a-SiO2 with 4.1 OH/nm², etch step (*O)3Si(OH) + HF(g) + NH3(g) → (*O)3SiF + H2O(g) + NH3(g) (HF replacing OH, with NH3 as the proton's relay), starting geometry around one Si atom: Si-O bonds of 1.59, 1.61, 1.64 and 1.65 Å, in a cell of 1.45 nm² by RPBE//r2SCAN+rVV10 (remark: r2SCAN+rVV10 missed its lab check on barriers; one patch of a glass that a learned potential made; one site of one small amorphous model; the saddle covers only part of the step; the surface is metastable, as it has a lower form) => Ea from the adsorbed state 1.24 eV, transition state energy with respect to the separated reactants 0.03 eV, backward barrier from the adsorbed product state 0.83 eV, effective activation energy Ea,eff (largest uphill climb from any state to a later one, desorption included) 1.24 eV
bare Si(100), with buckled dimers (p(2×2)), reaction InMe3 → InMe2* + Me* (dissociative adsorption), 1.18 nm² cell by r2SCAN+rVV10 (remark: this method missed its lab check on barriers; no saddle was found) => activation barrier (from the start of the path) 0.00 eV